Computed values

According to AM05, the magnesium mercury zinc telluride MgHgZnTe3 (space group No. 156) (P3m1 order with 50% unlike pairs) (remark: doubtful: it includes the strain energy of another functional's geometry) has an energy of formation of -0.44 eV/atom.
According to vdW-DF, LaNiInGa intermetallic (space group No. 65) has an energy of formation of -0.45 eV/atom.
In experiments on Cu2Sb (P4/nmm), the formation enthalpy is -12.6 kJ/mol (γ). At the SevenNet-0 (machine-learned potential) level, cuprostibite (Cu2Sb) shows an energy of formation of 0.01 eV/atom.
At the SCAN level, LiPdGa2 intermetallic (space group No. 221) (remark: doubtful: it includes the strain energy of another functional's geometry) shows an energy of formation of -0.49 eV/atom.